First-principles data

reaction Rh(CH2CHCHCH2)(Cp)* → Rh(Cp)* + CH2CHCHCH2* on Rh(211) precovered with 11.2 H per nm², surface cell area 1.78 nm² by rev-vdW-DF2 (remark: this method missed its lab check on clean surfaces' barriers; it binds differently on the clean surface) -> ΔETS relative to the clean surface (gas-phase reference for both) 1.03 eV